Computed values

Compound  Space group  System  Method  Remark  Result
amorphous InGaZnO_x (In/Ga/Zn molar ratio 3/1/1)  -  Ga atom (bonded to 5 O; to 4 O without the defect; 2.74 Å from the defect) at interstitial H (charge -1; as a hydroxyl; nearest metals Ga at 2.5 Å, In at 2.7 Å, Ga at 2.7 Å, In at 2.9 Å and Ga at 3.1 Å)  r2SCAN meta-GGA  such values missed their lab check; a learned potential made the glass; it may ionize in a larger cell; metals trap two of the electrons, and in HSE06 such forms are almost never as stable as charge +1; includes a lasting rearrangement of the glass  C_Q(⁷¹Ga) 19.2 MHz; ηQ 0.23
ordered Hf0.5Zr0.5O2  Pc, no. 7  N at an interstitial site (N_i), net spin 0 μB at charge +1 and 1 μB at charge 0  HSE06 + one-dimensional multiphonon theory  one vibration describes it poorly; from an extrapolated curve; other routes probably dominate; such values missed their lab check badly, and real capture can be far faster  direct multiphonon electron capture cross-section at 300 K, charge state +1 4.8e-16 cm²; direct multiphonon electron capture cross-section at 150 K, charge state +1 7.5e-16 cm²; direct multiphonon electron capture cross-section at 450 K, charge state +1 3.9e-16 cm²; nonradiative electron capture coefficient at 300 K, direct multiphonon emission, for a center initially in charge state +1 4.1e-09 cm³/s; activation energy of the electron capture cross-section near 300 K, charge state +1 -0.01 eV
(110) surface of molybdenum with a 2×1 superstructure of oxygen in threefold hollows at half-monolayer coverage  -  C atom (in C6H18N3Ti; bonded to 3 H and N; one of 6 alike) of the adsorbed product of the step Ti(NMe2)4 → Ti(NMe2)3* + NMe2*, coverage 0.89 per nm²  r2SCAN ΔSCF on r2SCAN+rVV10 geometries  not checked against measurements; the product may have lower forms  core-level C 1s binding-energy shift (relative to C bonded to 3 H and N in gaseous Ti(NMe2)4, a mean over 8 such atoms, after adding the adsorbate-free surface's work function) -0.35 eV; initial-state part of the C 1s shift (relative to C bonded to 3 H and N in gaseous Ti(NMe2)4, a mean over 8 such atoms, after adding the adsorbate-free surface's work function) 1.32 eV; final-state (screening) part of the C 1s shift (relative to C bonded to 3 H and N in gaseous Ti(NMe2)4, a mean over 8 such atoms, after adding the adsorbate-free surface's work function) -1.67 eV
trigonal Ni2Al3  P-3m1, no. 164  vacancy-assisted In migration, starting from In on Ni's site and a vacancy of Ni, whose lowest pair has In moved to Al's site  r2SCAN meta-GGA  -  transition-state indium magnetic moment 0 μB; saddle-point relaxation volume 17.1 Å^3; shortest In–Ni separation in the transition-state geometry 2.71 angstrom; shortest In–Al separation in the transition-state geometry 2.73 angstrom